We ran r²SCAN on germanium substituting for gallium (site 1 of 2) in rhombohedral Ga2In5As7 (space group R3m) (dopant: Ge, 25%) (remark: doubtful) and found that its net spin moment of the cell is 0.112 μB and its largest spin moment on one atom is 0.026 μB.

We ran HLE16 on germanium substituting for arsenic in monoclinic AsNbO4 (space group P2_1) (substituted fraction x = 1/4) and found that its net spin moment of the cell is 1.001 μB and its largest spin moment on one atom is 0.437 μB.

When Ag substituting for Hg (site 2 of 3) in Hg3Zn2Se5 (space group Cm) (1 in 9) is calculated with MS-B86bl (remark: doubtful: the moment doesn't fit the electron count, so bands are partly filled on this k-mesh), the net spin moment of the cell is 0.555 μB and the largest spin moment on one atom is 0.063 μB.

We ran PBEsol on nickel substituting for chromium in monoclinic TiCrAgS4 (space group P2/m) (substituted fraction x = 1/4) (remark: doubtful: the moment doesn't fit the electron count, so bands are partly filled on this k-mesh) and found that its net spin moment of the cell is 9.355 μB and its largest spin moment on one atom is 2.514 μB.